Calculated properties

| Formula | System | Theory | Remark | Transition level above valence band of 4H-SiC (0/-2) [eV] | Transition level below conduction band of 4H-SiC (0/-2) [eV] | Transition level above valence band of amorphous SiO2 (0/-2) [eV] | Transition level below conduction band of amorphous SiO2 (0/-2) [eV] |
|---|---|---|---|---|---|---|---|
| O_i near the SiO2/4H-SiC interface, polar (0001) and (000-1) faces | 0.6 Å into the amorphous SiO2 from interface 2, the C face, (000-1), of 4H-SiC against SiO2, bonded to 1 C + 2 Si at charge +2, bonded to 2 Si at charge -2 | HSE06 | one site in one model; this method missed its lab check | 2.92 | 0.22 | 5.24 | 2.23 |